Simulation summary

low-density amorphous InGaZnO₄ (4.75 g/cm³), O atom (bonded to 1 In, 1 Ga and 1 Zn; 3.08 Å from the defect) at an O vacancy (charge 0; the missing O was bonded to 2 In and 1 Zn; nearest metals In at 2.1 Å, In at 2.2 Å, Zn at 2.5 Å, Zn at 2.8 Å and Zn at 3.6 Å) by HSE06 on r²SCAN geometries (remark: such values missed their lab check; a learned potential made the glass) → quadrupole coupling C_Q of ¹⁷O 5.79 MHz